At the evGW0@PBEsol level, t-zirconia (+1% (100) biaxial strain) shows a calculated band gap E$_g$ of 5.97 eV. In experiments on unstrained ZrO2 (tetragonal, P42/nmc), the band gap is 5.8 eV.

According to HSE, zircon-type lutetium orthovanadate (I4$_1$/amd) (uniaxially strained by +2% along [110], zero transverse strain) has a calculated band gap E$_g$ of 4.48 eV. Experiment gives unstrained LuVO4 (I41/amd) a band gap of 3.8 eV (single crystal).

According to r²SCAN+rVV10, Al4 Pt1 Ru3 (Pmmm) has a calculated band gap E$_g$ of 0.00 eV.

At the HISS level, TaPt2Ni (I4/mmm) shows a calculated band gap E$_g$ of 0.00 eV.

At the HSE level, Al4 B2 N5 P1 (P3m1) shows a calculated band gap E$_g$ of 0.00 eV.

At the ωB97X level, Al3 As1 B1 P3 (Pmm2) (+1% (001) biaxial strain) shows a calculated band gap E$_g$ of 6.05 eV.

According to rev-vdW-DF2, Cs1 K1 Li4 Rb2 Te4 (I4mm) has a calculated band gap E$_g$ of 2.15 eV.

At the PBE0 level, As1 I1 Se1 (P2$_1$/m) shows a calculated band gap E$_g$ of 2.27 eV.